DFT results

Al3Ir(100) slab [P4_2/mnm, No. 136], d_slab = 13.1 Å; r2SCAN+D3(BJ); surface energy γ: 2.3 J/m^2
Ti6BP2 [P-62m, No. 189], neutral V_P center, 27-atom host supercell; PBEsol; electronic density of states near the Fermi level (within about 0.4 eV): 0.660 states/eV per atom
PtNiVSi3 [I2_12_12_1, No. 24]; AM05; electronic density of states near the Fermi level (within about 0.4 eV): 0.686 states/eV per atom; DOS spin polarization near EF: 25.89 %; maximum local spin moment: 0.508 Bohr magnetons
Zn2HgS3(11-20) slab [P3m1, No. 156], d_slab = 5.8 Å; LDA; IP: 5.9 eV
Ba3Mg2As4 [C2/m], (010) surface, 6.8 Å film; HSE06 (remark: doubtful: the gap is so narrow that the bands may be crossed or inverted); calculated band gap: 0.1 eV
Cu5Mg(10-10) slab [R32, No. 155], d_slab = 7.8 Å; PBEsol; electronic density of states near the Fermi level (within about 0.2 eV): 0.336 states/eV per atom
Y4SiGeS2 [I-4m2, No. 119], Bi_Ge center, substituted fraction x = 1/4; r2SCAN; ΔE_sub: 0.3 eV
Ti2PbCaO6 [Amm2, No. 38], neutral V_Ti center, 30-atom supercell, elemental reference states; r2SCAN; defect formation enthalpy ΔHf: 13.9 eV
Y2H2BrI3 [P3m1, No. 156], neutral V_H center (site 1 of 2), 32-atom host supercell; r2SCAN-L; net spin magnetization integrated over the cell: 1.006 Bohr magnetons; maximum local spin moment: 0.175 Bohr magnetons
TiWHf2C4 [R3m, No. 160]; v2-sregTM; electronic density of states near the Fermi level (within about 0.4 eV): 0.246 states/eV per atom
BaHBr2 [Pm, No. 6]; PET-OMAD-S+D3(BJ) (machine-learned potential); compression modulus: 22 GPa
AlHf4C3 [P6_3/mmc, No. 194], N_C center (site 1 of 2), 16.7% N doping; HSE06; electronic density of states near the Fermi level (within about 0.4 eV): 0.225 states/eV per atom
Pt3W [I4/mmm, No. 139]; PBEsol; cell volume per atom: 15 Å^3/atom
Zn6MgS3Te4 [Cm, No. 8], P_Te center (site 3 of 4), substituted fraction x = 1/12; r2SCAN (remark: doubtful); ΔE_sub: 1.1 eV
GaAl3Sb4O16 [C2, No. 5]; r2SCAN; avg. distance from Ga to its 6 NNs: 1.992 Å; avg. distance from Al to its 6 NNs: 1.934 Å
GaSc3O6 [R-3, No. 148], Zn_Ga center (site 1 of 2), substituted fraction x = 1/4; M05; calculated widest DOS gap near the Fermi level EF: 5.233 eV; net spin magnetization integrated over the cell: 1 Bohr magnetons; maximum local spin moment: 0.153 Bohr magnetons
TiS [P-6m2, No. 187], Sc_Ti center, substituted fraction x = 1/18; HSE06 (remark: doubtful: it includes the strain energy of another functional's geometry); ΔE_sub: -0.3 eV
ZnPt3Ba2Si4 [P-4m2, No. 115], neutral Si_i center, 30-atom supercell, elemental reference states; HSE06 (remark: doubtful: it includes the strain energy of another functional's geometry); defect formation enthalpy ΔHf: 1.1 eV
AgAuPdLa [R3m, No. 160], neutral V_Pd center, 32-atom supercell, elemental reference states; r2SCAN+SOC (remark: doubtful: it includes the strain energy of another functional's geometry); defect formation enthalpy ΔHf: 0.8 eV
AgPdSc2(110) slab [P4/mmm, No. 123], d_slab = 14.1 Å; HSE06 (remark: doubtful: the k-mesh, or the interpolation on it, may be too coarse); electronic density of states near the Fermi level (within about 0.2 eV): 0.594 states/eV per atom
TiYLaO5 [P1, No. 1], neutral V_Ti center, 32-atom host supercell; PBEsol (remark: doubtful: it relaxed to a cell whose proportions differ from the given one's by over 8%); calculated widest DOS gap near the Fermi level EF: 2.000 eV; calculated electronic gap between occupied and empty levels: 0.238 eV
BaAu3Bi3 [P63/m]; r2SCAN; a: 9.738 Å; lattice parameter c: 4.884 Å
Sr6MgAg [I4/mmm], (100) surface, 5.7 Å film; PBEsol; WF: 2.6 eV
Si2CN4 [Pc, No. 7], Te_N center (3-fold site), substituted fraction x = 1/16; AM05; net spin magnetization integrated over the cell: 1 Bohr magnetons; maximum local spin moment: 0.227 Bohr magnetons
Cu3Ni2Pt [R-3m, No. 166]; MACE-MPA-0 (machine-learned potential); lowest optical phonon frequency at Γ (imaginary shown as negative): 76.93 cm⁻¹
PdScMg2 [Cmcm, No. 63], Ti_Sc center, substituted fraction x = 1/6; LAK (remark: doubtful: it includes the strain energy of another functional's geometry); ΔE_sub: 1.2 eV
In6Pd6Ca [C2/m, No. 12], neutral In_Pd center (site 1 of 2), 26-atom supercell, elemental reference states; PET-OMat-S (machine-learned potential); defect formation enthalpy ΔHf: 0.9 eV
Pt4GeSi [P4/mmm, No. 123], In_Ge center, substituted fraction x = 1/4; r2SCAN+SOC; electronic density of states near the Fermi level (within about 0.4 eV): 0.285 states/eV per atom
VNi [Pmma]; r2SCAN; a: 4.169 Å; cell length b: 2.495 Å; lattice parameter c: 4.508 Å; ρ_calc: 7.765 g/cm3; average distance from each atom to its closest neighbor: 2.495 Å; avg. distance from Ni to its 12 NNs: 2.544 Å
Mg2BaAs2 [I4/mmm, No. 139], neutral Li_i center, 45-atom host supercell; r2SCAN; maximum change in position of a host atom: 0.601 Å
In2CaTe4 [I422, No. 97]; HSE06; calculated band gap: 1.4 eV
NbCl3Br [C2/m]; HSE06+D3; G_Hill: 6.44 GPa; E_VRH: 16.52 GPa; Poisson's ratio from the Hill-averaged bulk and shear moduli: 0.283